First-principles data

## clean (100) surface of TiN, reaction MoCl5 → MoCl4* + Cl* at a full inhibitor layer of bis(dimethylamino)dimethylsilane (bound by SiMe2(NMe2)2 → SiC4H12N* + C2H6N*; 1.1 per nm²), cell footprint 1.78 nm², gas pressure set to 10 Pa
transition-state theory on rev-vdW-DF2//r2SCAN+rVV10 results
remark: not checked against measurements; from a constrained structure, not a true saddle; other bonds change too; the product can fall back, so it assumes a further step that takes 1 s; with estimated vibrations
log10 of the site-normalised net rate (s⁻¹) at 250 °C, parallel reactions not considered: 2.0
log10 of the site-normalised net rate (s⁻¹) at 400 °C, parallel reactions not considered: 1.7
log10 of the site-normalised net rate (s⁻¹) at 550 °C, parallel reactions not considered: 1.5

## amorphous SiO2 with 4.1 OH per nm², reaction Mo(CO)6 → Mo(CO)5* + CO at a full inhibitor layer of 1,3-dimethylimidazol-2-ylidene (bound by IMe + H* → C5H9N2*; 0.7 per nm²), 1.45 nm² cell, gas at 10 Pa
transition-state theory on r2SCAN+rVV10 results
remark: not checked against measurements; an unconfirmed saddle; one patch of a glass that a learned potential made; the slab has a lower form; with estimated vibrations
log10 of the site-normalised net rate (s⁻¹) at 150 °C, parallel reactions not considered: -6.4
log10 of the site-normalised net rate (s⁻¹) at 250 °C, parallel reactions not considered: -5.2
log10 of the site-normalised net rate (s⁻¹) at 350 °C, parallel reactions not considered: -4.4

## a-HfO2 with a surface OH coverage of 6.7 per nm², reaction O-[C5H13O2Si]* + Hf(MeCp)2Me(OMe) → O-Hf(MeCp)2(OMe)* + [C5H13O2Si]Me* (Hf(MeCp)2Me(OMe) = methoxo(methyl)bis(methylcyclopentadienyl)hafnium) at a full inhibitor layer of trimethoxy(propyl)silane (bound by Si(nPr)(OMe)3 + H* → SiC5H13O2* + CH4O; 2.5 per nm²), less one molecule per cell,, cell footprint 1.19 nm², gas pressure set to 10 Pa
transition-state theory on r2SCAN+rVV10 results
remark: not checked against measurements; a spectator ligand has slipped on or left its metal; an unconfirmed saddle; one patch of a glass that a learned potential made; the product can fall back, so it assumes a further step that takes 1 s; with estimated vibrations
log10 of the site-normalised net rate (s⁻¹) at 150 °C, parallel reactions not considered: -18.4
log10 of the site-normalised net rate (s⁻¹) at 250 °C, parallel reactions not considered: -18.1
log10 of the site-normalised net rate (s⁻¹) at 350 °C, parallel reactions not considered: -18.0

## clean tungsten (110) surface, reaction [C5H14NSi]* + Ta(NtBu)(NMe2)3 → NMe2* + [C5H14NSi]Ta(NtBu)(NMe2)2* (Ta(NtBu)(NMe2)3 = (tert-butylimido)tris(dimethylamido)tantalum) at a full inhibitor layer of (dimethylamino)trimethylsilane (bound by SiMe3(NMe2) → SiC5H14N* + ½ H2; 2.0 per nm²), cell footprint 1.48 nm², gas pressure set to 10 Pa
transition-state theory on rev-vdW-DF2//r2SCAN+rVV10 results
remark: not checked against measurements; from a constrained structure, not a true saddle; the final products' energy is unknown; with estimated vibrations
log10 of the site-normalised net rate (s⁻¹) at 150 °C, parallel reactions not considered: -32.4
log10 of the site-normalised net rate (s⁻¹) at 250 °C, parallel reactions not considered: -27.5
log10 of the site-normalised net rate (s⁻¹) at 350 °C, parallel reactions not considered: -24.2

## amorphous Al2O3 with 7.2 OH per nm², reaction O-H* + MoO2Cl2 → O-MoO2Cl* + HCl at a full inhibitor layer of benzenethiol (bound by PhSH + OH* → C6H5S* + H2O; 2.7 per nm²), less one molecule per cell,, 1.11 nm² cell, gas at 10 Pa
transition-state theory on r2SCAN+rVV10 results
remark: not checked against measurements; one patch of a glass that a learned potential made; the slab has a lower form; with estimated vibrations
log10 of the site-normalised net rate (s⁻¹) at 250 °C, parallel reactions not considered: -0.4
log10 of the site-normalised net rate (s⁻¹) at 400 °C, parallel reactions not considered: -0.4
log10 of the site-normalised net rate (s⁻¹) at 550 °C, parallel reactions not considered: -0.3

## clean ruthenium (0001) surface, reaction C5HF6O2* + H2 → Hhfac + H* at a full inhibitor layer of hexafluoroacetylacetone (enol) (bound by Hhfac → C5HO2F6* + ½ H2; 2.5 per nm²), cell footprint 1.57 nm², gas pressure set to 10 Pa
transition-state theory on r2SCAN+rVV10 results
remark: this method missed its lab check on layers' densities and losses; the adsorbed molecule has a nearly broken bond; the loss may only thin the layer; with estimated vibrations
log10 of the site-normalised net rate (s⁻¹) at 150 °C, parallel reactions not considered: -12.0
log10 of the site-normalised net rate (s⁻¹) at 250 °C, parallel reactions not considered: -7.8
log10 of the site-normalised net rate (s⁻¹) at 350 °C, parallel reactions not considered: -4.9
log10 of the site-normalised net rate (s⁻¹) at 450 °C, parallel reactions not considered: -2.9

## clean copper (111) surface, reaction Hf(NMe2)4 → Hf(NMe2)3* + NMe2* (Hf(NMe2)4 = tetrakis(dimethylamido)hafnium) at a full inhibitor layer of hexafluoroacetylacetone (enol) (bound by Hhfac → C5HO2F6* + ½ H2; 2.7 per nm²), less one molecule per cell,, cell footprint 1.48 nm², gas pressure set to 10 Pa
transition-state theory on optB88-vdW//r2SCAN+rVV10 results
remark: not checked against measurements; the inhibitors move aside, over an unknown barrier; the product can fall back, so it assumes a further step that takes 1 s; with estimated vibrations
log10 of the site-normalised net rate (s⁻¹) at 150 °C, parallel reactions not considered: -22.2
log10 of the site-normalised net rate (s⁻¹) at 250 °C, parallel reactions not considered: -21.4
log10 of the site-normalised net rate (s⁻¹) at 350 °C, parallel reactions not considered: -20.9

## Cu2O(100) slab with 5.6 bridge-bonded OH per nm² (native Cu oxide model), reaction Ru(tmm)(CO)3 → Ru(tmm)(CO)2* + CO (Ru(tmm)(CO)3 = tricarbonyl(trimethylenemethane)ruthenium) at a full inhibitor layer of aniline (bound by aniline + OH* → C6H6N* + H2O; 4.2 per nm²), less one molecule per cell,, cell footprint 1.43 nm², gas pressure set to 10 Pa
transition-state theory on rev-vdW-DF2//r2SCAN+rVV10 results
remark: not checked against measurements; from a constrained structure, not a true saddle; with estimated vibrations
log10 of the site-normalised net rate (s⁻¹) at 150 °C, parallel reactions not considered: -18.9
log10 of the site-normalised net rate (s⁻¹) at 250 °C, parallel reactions not considered: -15.6
log10 of the site-normalised net rate (s⁻¹) at 350 °C, parallel reactions not considered: -13.3